Computed values

Q: What does r2SCAN give for the asymmetric 27.8° grain boundary (2 -8 7)/(-10 4 1) (Σ13) in L12 Al3Sc (remark: not checked against measurements)?
A: The grain boundary energy is 1.06 J/m².

Task: estimate the r2SCAN+rVV10 result for MoCl5 adsorbed on a full inhibitor layer of 1,3-dimethylimidazol-2-ylidene (bound by IMe → C5H7N2* + ½ H2; 2.6 per nm²), less one molecule per cell, on bare (110) face of molybdenum (A = 1.54 nm² per cell).
Answer: shortest distance from the molecule's Cl to the surface's Mo 2.48 Å, shortest distance from the molecule's Mo to the surface's Mo 2.60 Å, height of the precursor's Mo above the undisturbed layer's top heavy atom -1.2 Å and net Bader charge of the adsorbed molecule -2.19 e